Formula	System	Theory	Shortest bond length from Ta to the ligand's carboxyl O [Å]	Longest bond length from Ta to the ligand's carboxyl O [Å]	Bond length from Ta to the ligand's amine N [Å]	Bond length from Ta to oxo [Å]	Bond length from Ta to hydroxide [Å]	Bond length from Ta to water [Å]
aqueous [TaO(C2H4NO2)2(OH)(H2O)]	distorted pentagonal bipyramidal, singlet, ligand bound by 2 amine N and 2 carboxyl O; ligand, in any protonation state: glycinate	B3LYP-D4/C-PCM with no outer waters	2.119	2.137	2.307	1.761	2.001	2.359